First-principles data

Q: What does PET-OMat-S (machine-learned potential) give for IrCo2NiSi8 [R3m]?
A: The wavenumber of the lowest-lying optical phonon at the Brillouin zone centre (negative if imaginary) is 62.91 1/cm.

Task: estimate the GGA-PBE result for a 2D form of Pb₃GeSe₄.
Answer: formation energy -0.23 eV atom⁻¹

Q: What does r2SCAN meta-GGA give for GaAl₂P₂As [Imm2, no. 44]?
A: The cell volume per atom is 21.2 Å³ per atom.

Task: estimate the r2SCAN meta-GGA result for Cd₂STe [P-4m2, no. 115].
Answer: calculated lowest direct bandgap 0.864 eV

Task: estimate the r2SCAN meta-GGA result for CdCuV₂O₇ [C2, no. 5].
Answer: maximum spin magnetic moment on a single atom 0.680 μ_B

Q: What does LAK give for BC₂N [Pmm2, no. 25]?
A: The cell volume per atom is 6.0 Å³ per atom.

Task: estimate the HSE06@PBE result for InAl₃P₂As₂ [Pmm2, no. 25] (uniaxial strain ε = +1.6% along [100]).
Answer: calculated lowest direct bandgap 2.081 eV

Task: estimate the SevenNet-0 (machine-learned potential) result for Zr4ZnGeC2 [P-6m2] (-2.4% uniaxial strain along [11-20]).
Answer: cell volume per atom 17.0 Å³ per atom

Task: estimate the GGA-PBEsol result for Zr₂WVO₈ [Cmmm, no. 65].
Answer: wavenumber of the lowest-lying optical phonon at the Brillouin zone centre (negative if imaginary) 64.06 1/cm

Q: What does GGA-PBE give for NbWSSe₃ [P3m1, no. 156] ((0001) in-plane biaxial strain of -1%)?
A: The D(E) averaged from about 0.2 eV below to about 0.2 eV above EF is 0.465 states/eV per atom.

Q: What does SevenNet-l3i5 (machine-learned potential) give for InGa₂P₃ [P6₃mc, no. 186]?
A: The bulk modulus B is 63 GPa.

Q: What does GGA-PBEsol give for MnCoPt6 [P4/mmm] (+2.25% shear strain between [001] and [100])?
A: The magnetization M is 0.91 μB per atom.

Task: estimate the PBE+D3(BJ) result for Mo₂S₃Te [P3m1, no. 156].
Answer: cell volume per atom 18.8 Å³ per atom

Q: What does PBE+SOC give for TaVSe5 [I4mm]?
A: The D(E) averaged from about 0.2 eV below to about 0.2 eV above EF is 0.672 states/eV per atom.

Q: What does PET-OMat-S (machine-learned potential) give for Hg₃Se₂Te [P3m1, no. 156]?
A: The cell volume per atom is 32.9 Å³ per atom.

Q: What does GGA-PBEsol give for ScGa₂AlN₄ [P-42m, no. 111]?
A: The cell volume per atom is 11.8 Å³ per atom.